DFT results

Ag2Zn [C2/m] by DFT (r2SCAN) → formation energy from the elements 0.0 eV atom⁻¹
HfTi2Al [Cmcm] by DFT (r2SCAN) → formation energy from the elements -0.3 eV atom⁻¹
MnRh2Te4 [Fd-3m] by r2SCAN+rVV10 → formation energy from the elements -0.4 eV atom⁻¹
Sr2PbMnCl8 [P2/m] by r2SCAN+U+rVV10 → formation energy from the elements -2.1 eV atom⁻¹
CrNa2NpSe4 [P2/m] by DFT (r2SCAN) → formation energy from the elements -1.4 eV atom⁻¹
FeNi3Al4 [P4/mmm] by DFT (r2SCAN) → formation energy from the elements -0.6 eV atom⁻¹
C34H28O16 [P-1] by r2SCAN+rVV10 → formation energy from the elements -0.4 eV atom⁻¹
Fr2I6LiYb [Fm-3m] by r2SCAN+rVV10 → formation energy from the elements -1.6 eV atom⁻¹
AlBiCl4Se [I-4] by r2SCAN+rVV10 → formation energy from the elements -1.4 eV atom⁻¹
MoRh2V3 [Cmmm] by DFT (r2SCAN) → formation energy from the elements -0.3 eV atom⁻¹
In4Mg [I4/m] by DFT (r2SCAN) → formation energy from the elements 0.0 eV atom⁻¹
AgAu4Ca2Si3 [P-4m2] by DFT (r2SCAN) → formation energy from the elements -0.4 eV atom⁻¹
Y2PdAu [P4/mmm] by DFT (r2SCAN) → formation energy from the elements -0.9 eV atom⁻¹
NaP2 [C2/m] by DFT (r2SCAN) → formation energy from the elements -0.4 eV atom⁻¹
BaBe2H6 [C2/c] by DFT (r2SCAN) → formation energy from the elements -0.3 eV atom⁻¹
AgBiPd5 [P4/mmm] by DFT (r2SCAN) → formation energy from the elements -0.1 eV atom⁻¹
I2Rb5Te2 [Cmce] by r2SCAN+rVV10 → formation energy from the elements -1.4 eV atom⁻¹
NiRuTi4 [P4/mmm] by DFT (r2SCAN) → formation energy from the elements -0.4 eV atom⁻¹
Au3Pt [R-3m] by DFT (r2SCAN) → formation energy from the elements 0.0 eV atom⁻¹
U2O2Cl4F [Cmmm] by r2SCAN+U → formation energy from the elements -2.8 eV atom⁻¹
Cu2O4Zn [R3m] by DFT (r2SCAN) → formation energy from the elements -0.8 eV atom⁻¹
CeHo2Na3S6 [C2/m] by DFT (r2SCAN) → formation energy from the elements -2.1 eV atom⁻¹
AgSn2SeS3 [R-3m] by r2SCAN+rVV10 → formation energy from the elements -0.4 eV atom⁻¹
BiLa3Rb4Se8 [R-3m] by r2SCAN+rVV10 → formation energy from the elements -1.8 eV atom⁻¹
AlAu5 [Cmmm] by DFT (r2SCAN) → formation energy from the elements -0.1 eV atom⁻¹
CaO6Si2Zn [C2/c] by DFT (r2SCAN) → formation energy from the elements -2.9 eV atom⁻¹
BBaNRh [P4/nmm] by DFT (r2SCAN) → formation energy from the elements -0.8 eV atom⁻¹
Ta4Nb3Sn [P4/mmm] by DFT (r2SCAN) → formation energy from the elements 0.0 eV atom⁻¹
Al3La6S14 [P3] by DFT (r2SCAN) → formation energy from the elements -2.1 eV atom⁻¹
Co2Ge2Pd [P4/mbm] by DFT (r2SCAN) → formation energy from the elements -0.1 eV atom⁻¹
AlGeHf [Cmcm] by DFT (r2SCAN) → formation energy from the elements -0.5 eV atom⁻¹
Cs2PdCl2F4 [I4/mmm] by DFT (r2SCAN) → formation energy from the elements -2.0 eV atom⁻¹